Calculated properties

compound, symmetry, method, calculated E_g^dir [eV]
Mg7N6Si, "Ibam, #72", HSE06 hybrid DFT, 2.97